Calculated properties

r2SCAN+rVV10 predicts that Pu3Br7Cl (P3m1) has a states at Fermi level with spin-orbit coupling of 0.72 per eV per atom. r²SCAN gives Al4Pt2Mn (R-3m) a states at Fermi level with spin-orbit coupling of 0.25 per eV per atom and a cohesive energy with spin-orbit coupling of 4.86 eV/atom. r²SCAN predicts that Pt3LaP (P4mm) has a states at Fermi level with spin-orbit coupling of 0.57 per eV per atom and a cohesive energy with spin-orbit coupling of 5.64 eV/atom. r²SCAN gives Pd5GeBi (P4/mmm) a states at Fermi level with spin-orbit coupling of 0.41 per eV per atom. r²SCAN gives Mo2WTa8 (C2/m) a states at Fermi level with spin-orbit coupling of 0.85 per eV per atom. r2SCAN+rVV10 predicts that Tl2KS2 (R-3m) has a states at Fermi level with spin-orbit coupling of 0.26 per eV per atom. r²SCAN gives Ir4MgLa2Ge3 (P-4m2) a states at Fermi level with spin-orbit coupling of 0.62 per eV per atom. r²SCAN gives Rh6La2Sb (C2/m) a states at Fermi level with spin-orbit coupling of 0.90 per eV per atom. r²SCAN predicts that Sn2Ag2Mg2La (R-3m) has a states at Fermi level with spin-orbit coupling of 0.29 per eV per atom. r²SCAN predicts that Pt2Ni2Fe3 (C2/m) has a states at Fermi level with spin-orbit coupling of 0.65 per eV per atom and a cohesive energy with spin-orbit coupling of 4.93 eV/atom. r2SCAN+U gives TiAm2O3 (Immm) a states at Fermi level with spin-orbit coupling of 0.45 per eV per atom. r²SCAN predicts that Au2CeGe2 (C2/m) has a states at Fermi level with spin-orbit coupling of 0.36 per eV per atom. r2SCAN+rVV10 gives Th3LaSe4 (Cmmm) a states at Fermi level with spin-orbit coupling of 0.61 per eV per atom. r²SCAN predicts that Tl2YEu (P4/mmm) has a states at Fermi level with spin-orbit coupling of 0.71 per eV per atom. r²SCAN predicts that La2Pd4SbP3 (P-4m2) has a states at Fermi level with spin-orbit coupling of 0.53 per eV per atom. r²SCAN predicts that TiTa2Mn (P4/mmm) has a states at Fermi level with spin-orbit coupling of 0.90 per eV per atom and a cohesive energy with spin-orbit coupling of 5.74 eV/atom. r²SCAN predicts that Y2Pt4GeSi3 (P-4m2) has a states at Fermi level with spin-orbit coupling of 0.43 per eV per atom. r²SCAN gives Al3Ir4Nb (P4/mmm) a states at Fermi level with spin-orbit coupling of 0.22 per eV per atom and a cohesive energy with spin-orbit coupling of 6.29 eV/atom. r²SCAN predicts that Rh2HfLa (P4/mmm) has a states at Fermi level with spin-orbit coupling of 0.82 per eV per atom and a cohesive energy with spin-orbit coupling of 5.89 eV/atom. r²SCAN predicts that Pt2Nb5Ta (P-4m2) has a states at Fermi level with spin-orbit coupling of 1.13 per eV per atom and a cohesive energy with spin-orbit coupling of 6.67 eV/atom. r²SCAN predicts that AuTiHf2C (P4/mmm) has a states at Fermi level with spin-orbit coupling of 0.35 per eV per atom. r2SCAN+rVV10 predicts that Ni2TaSe6 (C2/m) has a states at Fermi level with spin-orbit coupling of 0.37 per eV per atom. r2SCAN+rVV10 predicts that BiAg (P63/mmc) has a states at Fermi level with spin-orbit coupling of 0.46 per eV per atom. r²SCAN gives W3VTa (Cmcm) a states at Fermi level with spin-orbit coupling of 0.50 per eV per atom and a cohesive energy with spin-orbit coupling of 7.05 eV/atom. r²SCAN gives Ir4NiFe5 (P4/mmm) a states at Fermi level with spin-orbit coupling of 0.38 per eV per atom and a cohesive energy with spin-orbit coupling of 5.46 eV/atom. r²SCAN predicts that MgPtAl3 (P21/m) has a states at Fermi level with spin-orbit coupling of 0.36 per eV per atom and a cohesive energy with spin-orbit coupling of 4.08 eV/atom. r²SCAN gives Zn4Au2Mg (P42/mnm) a states at Fermi level with spin-orbit coupling of 0.23 per eV per atom. r²SCAN predicts that La6CoIrPt2 (R3) has a states at Fermi level with spin-orbit coupling of 0.70 per eV per atom and a cohesive energy with spin-orbit coupling of 5.07 eV/atom. r2SCAN+rVV10 predicts that Sr4AuN2 (Cmcm) has a states at Fermi level with spin-orbit coupling of 0.40 per eV per atom. r²SCAN predicts that AgAu5Zn (P4/mmm) has a states at Fermi level with spin-orbit coupling of 0.30 per eV per atom. r²SCAN predicts that Y4Rh3Au (P4/mmm) has a states at Fermi level with spin-orbit coupling of 0.59 per eV per atom. r²SCAN predicts that Sc8As3PTe4 (R-3m) has a states at Fermi level with spin-orbit coupling of 0.47 per eV per atom.